According to SevenNet-l3i5 (machine-learned potential), Pt2NiAg2Cu7 (Pmm2) has a compression modulus of 158 GPa.
At the PBE level, ordered Sc0.25Ga0.5Al0.25N (P-42m) shows a compression modulus of 164 GPa.
According to SevenNet-l3i5 (machine-learned potential), ordered Hg0.2Zn0.8Se0.6Te0.4 (R3m) has a compression modulus of 47 GPa.
According to MACE-MPA-0 (machine-learned potential), In6ScBN8 (P-42m) has a compression modulus of 120 GPa.
At the PBE level, InLiS (P4/mmm) shows a compression modulus of 30 GPa.
At the MACE-MPA-0 (machine-learned potential) level, ordered Hf0.5Ti0.5NbO4 (Cmm2) shows a compression modulus of 195 GPa.
At the SevenNet-0 (machine-learned potential) level, ordered Ta0.5Nb0.5O2 (Cmmm) shows a compression modulus of 215 GPa.
According to PET-MAD-S 1.6 (machine-learned potential), CsCl-type LiMg has a compression modulus of 26 GPa.
At the PBEsol level, Fe3AlB (Pm-3m) shows a compression modulus of 207 GPa.
According to MACE-MPA-0+D3(BJ) (machine-learned potential), CsRbMnHgF6 (P4_2/mmc) has a compression modulus of 63 GPa.
According to PET-OMat-S (machine-learned potential), Ir2TlGe2 (P-3m1) has a compression modulus of 133 GPa.
According to r2SCAN, In2GaAlSb4 (P-4m2) has a compression modulus of 48 GPa.
At the MACE-MPA-0 (machine-learned potential) level, La3TiAl2O9 (P4/mmm) shows a compression modulus of 199 GPa.
At the optB88-vdW level, CoTi2 (Fm-3m) shows a compression modulus of 139 GPa.
Experiment gives SrO (Fm-3m) a bulk modulus of 91 GPa. At the PBEsol level, NaCl-type strontium oxide shows a compression modulus of 94 GPa.
According to PBE, Rb2KCrF6 (Fm-3m) (cell parameters taken from Rb2AgCrF6) has a compression modulus of 52 GPa.